Simulation summary

We ran r2SCAN on r2SCAN+rVV10 geometries on a surface Hf atom (bonded to 4 O, and to 5 C of the adsorbate; 0.7 Å below the adsorbate-free surface's top heavy atom) beside intact adsorbed Ru(EtCp)2 on pristine monoclinic HfO2(001) (adsorbed at a surface density of 0.95 × 10¹⁴ per cm²) (remark: the surface is metastable, as it has a lower form; partly dissociated, with a bond stretched by over 18%; a bond of the surface opens) and found that its Bader charge of Hf (ground state) is 2.47 e and its Bader charge of Hf (with the core hole, counting its charge) is 2.50 e.